First-principles data

amorphous 3:1:2 indium-gallium-zinc oxide, In atom (bonded to 5 O; to 6 O without the defect; 2.06 Å from the defect) at an O vacancy with one H 2.1 Å away (charge -1; as H on metal; the missing O was bonded to 3 In; the metals nearest to the vacant site are In at 1.8 Å, In at 2.1 Å, In at 2.5 Å, In at 3.7 Å and In at 3.7 Å) by r2SCAN (remark: such values missed their lab check, which had only other elements; a learned potential made the glass; the structure isn't a minimum in HSE06; it may ionize in a larger cell; metals trap two of the electrons, and in HSE06 such forms are almost never as stable as charge +1) → indium-115 quadrupolar coupling C_Q 266 MHz, EFG tensor asymmetry 0.33
a-InGaO (In:Ga = 3:1), In atom (bonded to 5 O and 1 H; to 5 O without the defect; 2.31 Å from the defect) at an O vacancy with one H 2.6 Å away (charge -1; as H on metal; the missing O was bonded to 3 In; the metals nearest to the vacant site are In at 1.6 Å, In at 2.2 Å, In at 2.5 Å, In at 2.8 Å and Ga at 3.0 Å) by LAK on r2SCAN geometries (remark: such values missed their lab check, which had only other elements; a learned potential made the glass; it may ionize in a larger cell; metals trap two of the electrons, and in HSE06 such forms are almost never as stable as charge +1) → indium-115 quadrupolar coupling C_Q 294 MHz
a-InGaO (In:Ga = 1:2), In atom (bonded to 6 O; 3.57 Å from the defect) at an O vacancy holding one H (charge +1; as H on metal; the missing O was bonded to 2 Ga; nearest metals Ga at 1.8 Å, Ga at 2.0 Å, Ga at 2.7 Å, In at 3.3 Å and In at 3.6 Å) by HSE06 on r2SCAN geometries (remark: such values missed their lab check, which had only other elements; a learned potential made the glass) → indium-115 quadrupolar coupling C_Q 234 MHz
amorphous In-Ga-Zn oxide (In:Ga:Zn = 10:1:1), In atom (bonded to 5 O; 2.56 Å from the defect) at interstitial H (charge -1; as a hydroxyl; nearest metals Ga at 2.4 Å, In at 2.6 Å, In at 2.7 Å, In at 2.7 Å and In at 3.2 Å) by HSE06 on r2SCAN geometries (remark: such values missed their lab check, which had only other elements; a learned potential made the glass; metals trap two of the electrons, and in HSE06 such forms are almost never as stable as charge +1; includes a lasting rearrangement of the glass) → indium-115 quadrupolar coupling C_Q 213 MHz
amorphous 1:3:2 indium-gallium-zinc oxide, In atom (bonded to 6 O; 3.84 Å from the defect) at interstitial H (charge -1; as a hydroxyl; nearest metals Zn at 2.4 Å, Zn at 2.4 Å, Zn at 2.4 Å, Ga at 2.6 Å and In at 2.7 Å) by HSE06 on r2SCAN geometries (remark: such values missed their lab check, which had only other elements; a learned potential made the glass; metals trap two of the electrons, and in HSE06 such forms are almost never as stable as charge +1; includes a lasting rearrangement of the glass; the sign means little, as η is near 1) → indium-115 quadrupolar coupling C_Q 200 MHz
amorphous 5:1:3 indium-gallium-zinc oxide, In atom (bonded to 6 O at 2.10 to 2.40 Å), no defects, quench #5 by r2SCAN with semicore states (remark: such values missed their lab check, which had only other elements; a learned potential made the glass) → indium-115 quadrupolar coupling C_Q -109 MHz
amorphous 1:1:2 indium-gallium-zinc oxide, In atom (bonded to 6 O; 2.66 Å from the defect) at interstitial H (charge +1; as a hydroxyl; nearest metals Zn at 2.4 Å, Zn at 2.4 Å, Zn at 2.5 Å, In at 2.7 Å and Zn at 2.8 Å) by HSE06 on r2SCAN geometries (remark: such values missed their lab check, which had only other elements; a learned potential made the glass; includes a lasting rearrangement of the glass) → indium-115 quadrupolar coupling C_Q -264 MHz
amorphous In-Zn oxide (In:Zn = 1:1), In atom (with a share of the trapped electrons; neighbours O at 2.12, 2.19 and 2.29 Å; nearest metal Zn at 2.90 Å; 3.8 Å from the defect) at interstitial H (charge -1; as a hydroxyl; nearest metals Zn at 2.3 Å, Zn at 2.5 Å, In at 2.8 Å, Zn at 3.3 Å and In at 3.3 Å) by LAK on r2SCAN geometries (remark: such values missed their lab check, which had only other elements; a learned potential made the glass; it may ionize in a larger cell; metals trap two of the electrons, and in HSE06 such forms are almost never as stable as charge +1) → indium-115 quadrupolar coupling C_Q 240 MHz, EFG tensor asymmetry 0.77